Calculated properties

According to r²SCAN, La6CoSn2 (P-62m) (+1.5% biaxial strain in the (0001) plane) has an average volume per atom of 31.3 Å^3/atom.